formula; symmetry; system; method; remark; result
HfTi3CrC5; R3m; -2.25% biaxial strain in the (0001) plane; DFT-LDA; -; density of states within about 0.2 eV of the Fermi level 0.281 states/eV per atom
Zr3TaSi2; P-3m1; -; SG4; -; density of states within about 0.2 eV of the Fermi level 0.634 states/eV per atom
Ir₂Cr; Cmcm; -; GGA-PBEsol; -; density of states within about 0.2 eV of the Fermi level 0.695 states/eV per atom
Pd₄Co₃Fe₂; C2/m; -; r²SCAN; -; "density of states within about 0.2 eV of the Fermi level 0.528 states/eV per atom; spin polarisation near the Fermi level -60.72 %; largest spin moment on one atom 3.308 μB"
GaZnCd₄N₂; P6̄m2; fixed Co₄ZnGaN₂ cell; GGA-PBEsol; -; "density of states within about 0.2 eV of the Fermi level 0.400 states/eV per atom; shear modulus (Hill average) 74.86 GPa; Young's modulus (Hill average) 215.7 GPa; elastic constant C11 605.2 GPa; elastic constant C12 565.9 GPa; elastic constant C13 609.1 GPa"
PdSi4; Ccce; -; GGA-PBEsol; doubtful; density of states within about 0.2 eV of the Fermi level 0.193 states/eV per atom
Sn₄Si₂TeSe; P6̄m2; -; SCAN; -; density of states within about 0.2 eV of the Fermi level 0.382 states/eV per atom
AlHf₂C; P6₃/mmc; fixed Ta₂AlC cell; optB86b-vdW; -; density of states within about 0.2 eV of the Fermi level 0.375 states/eV per atom
PtTi; R3̄m; -; LAK; -; "density of states within about 0.2 eV of the Fermi level 1.225 states/eV per atom; mean Fermi velocity 3.281 10⁵ m/s"
NiBaGe₂; Cmcm; fixed CaNiGe₂ cell; r²SCAN; -; "density of states within about 0.2 eV of the Fermi level 0.526 states/eV per atom; shear modulus (Hill average) 59.22 GPa; Young's modulus (Hill average) 156.2 GPa; Poisson's ratio (Hill average) 0.319; longitudinal speed of sound in a polycrystal 5.346 km/s; transverse speed of sound in a polycrystal 2.759 km/s"
Mg2Al; C2/c; -; DFT-LDA; -; density of states within about 0.2 eV of the Fermi level 0.435 states/eV per atom
Al₄Co₃Ni; P4/mmm; -; r²SCAN+rVV10; -; density of states within about 0.2 eV of the Fermi level 0.542 states/eV per atom
HgPb₂SeTe₂; I4/mmm; -; OFR2; -; density of states within about 0.2 eV of the Fermi level 0.214 states/eV per atom
WP; P63/mmc; -; GGA-PBEsol; -; density of states within about 0.2 eV of the Fermi level 0.740 states/eV per atom
Ge₂SnTe₄; C2/m; biaxial ε∥ = -2.4%, (001) plane; DFT-LDA; -; density of states within about 0.2 eV of the Fermi level 0.408 states/eV per atom
Ru₂Hf₂SiGe₃; Amm2; fixed Hf₂Ni₂SiGe₃ cell; GGA-PBEsol; -; density of states within about 0.2 eV of the Fermi level 0.479 states/eV per atom